## Cu2ZrP2 in P-3m1
MS2 results
density of states within about 0.2 eV of the Fermi energy: 0.131 states/eV per atom

## HgMgSe2 in Pmc21, +1.2% isotropic strain within the (001) plane
r2SCAN0 results
theoretical band gap: 2.43 eV

## Sc2TiSe4 in Cmmm
DFT-PBEsol results
frequency of the lowest Γ-point optical mode (negative values denote imaginary frequencies): 77.30 cm^-1

## BaLaNi2Sb2 in P-3m1
DFT-PBEsol results
bulk modulus K: 71 GPa

## HgI in Cmme
r2SCAN+D3(BJ) results
remark: doubtful: it relaxed to a cell whose proportions differ from the given one's by over 8%
density of states within about 0.2 eV of the Fermi energy: 0.843 states/eV per atom
Fermi velocity averaged over the Fermi surface: 3.022 10⁵ m/s

## Hf2GaN in R3m, at 5 GPa
DFT-PBEsol results
resistivity–mean free path product in the basal plane: 13.68 10⁻¹⁶ Ω m²
ρ0 × λ (∥ c): 22.21 10⁻¹⁶ Ω m²

## LaYO2H2 in P-4m2, superlattice with a 1 + 1 repeat
DFT-PBEsol results
ε(0): 17.0

## La2NiO2 in I4/mmm
DFT-HSE06 results
volume: 17.3 Å³/atom

## Ni2CuGa in P4/mmm
PET-OMat-S (machine-learned potential) results
GH: 72.60 GPa
VRH Young's modulus: 190.1 GPa
elastic stiffness c11: 242.6 GPa
elastic stiffness c12: 112.8 GPa
elastic stiffness c13: 143.6 GPa
elastic stiffness c33: 210.8 GPa

## HfZrCSe in P63mc, in the unit cell of HfZrCS
DFT-HSE06 results
density of states within about 0.2 eV of the Fermi energy: 0.153 states/eV per atom

## 3R-NbS2, +0.5% isotropic strain within the (0001) plane
GFN1-xTB (tight binding) results
remark: doubtful: it relaxed to a cell whose proportions differ from the given one's by over 8%
density of states within about 0.2 eV of the Fermi energy: 1.438 states/eV per atom
Fermi velocity averaged over the Fermi surface: 1.130 10⁵ m/s
E(ε) − E(0): 0.611 meV atom⁻¹
mean biaxial stress (tension positive): 0.694 GPa

## TiIrZnAl in F-43m, [111] axis strained uniaxially by -3%
DFT-r2SCAN results
theoretical smallest direct gap: 1.081 eV